Compound & Space group & Theory & Remark & SiO2–GeO2 mixing energy (P41212 endmembers as reference) [meV atom⁻¹] \\
\hline
SiGe3O8 & C2 & DFT-HSE06 & doubtful: it includes the strain energy of another functional's geometry & 5.107 \\
ordered Si0.75Ge0.25O2 & C2, no. 5 & DFT-PBEsol & - & 7.087 \\